[r2SCAN+rVV10] cubic NaCl (100) on a monoclinic Ba2ZnO3 (001) substrate, fit 2: work of separation = 0.419 J m-2, shortest distance across the interface = 2.24 Å, interfacial dipole energy = 0.593 eV
[r2SCAN+rVV10 with HSE06 band edges] cubic Na2S (110)/orthorhombic SnS (100), fit 2: valence-band edge of Na2S above that of SnS = -1.54 eV, conduction-band edge of Na2S above that of SnS = 0.820 eV
[r2SCAN+rVV10 with HSE06 band edges] rhombohedral RbHoSe2 (10-14)/tetragonal InGaAs2 (100) [zincblende (110)] (remark: 4f levels left out): valence-band edge of RbHoSe2 above that of InGaAs2 = -0.707 eV, conduction-band edge of RbHoSe2 above that of InGaAs2 = 1.30 eV
[DFT (r2SCAN)] CrV2C3 (No. 187): computed bandgap energy = 0.0 eV
[r2SCAN+rVV10] P21/m V2O5(001) on Fm-3m Cs2SnCl6(111): work of separation = 0.177 J m-2, shortest distance across the interface = 3.21 Å, interfacial dipole energy = 0.390 eV
[r2SCAN+rVV10 with HSE06 band edges] ZrSeS on PdS2: conduction-band edge of ZrSeS above that of PdS2 = -0.805 eV
[r2SCAN+rVV10] P63/mmc TaS2(0001) on P63mc CdS(10-10) (remark: this method failed a lab check: work of separation): work of separation = 0.303 J m-2
[r2SCAN+rVV10] CsCl-type TmTl (100) on a cubic SrO (100) substrate: shortest distance across the interface = 2.18 Å, interfacial dipole energy = 3.64 eV
[r2SCAN+rVV10 with HSE06 band edges] γ-AgI (100)/tetragonal TeO2 (101): valence-band edge of AgI above that of TeO2 = 1.56 eV, conduction-band edge of AgI above that of TeO2 = -0.289 eV
[r2SCAN+rVV10 with HSE06 band edges] Fm-3m LiF(100) on Pca21 Bi2MoO6(110): valence-band edge of LiF above that of Bi2MoO6 = -2.61 eV, conduction-band edge of LiF above that of Bi2MoO6 = 6.19 eV
[r2SCAN+rVV10 with HSE06 band edges] pyrochlore La2Zr2O7 (110)/rhombohedral RbLaO2 (10-14): valence-band edge of La2Zr2O7 above that of RbLaO2 = -0.831 eV, conduction-band edge of La2Zr2O7 above that of RbLaO2 = -0.0302 eV
[r2SCAN+rVV10] P-6m2 WC(10-10) on P63mc InN(10-10): shortest distance across the interface = 1.35 Å, interfacial dipole energy = 0.870 eV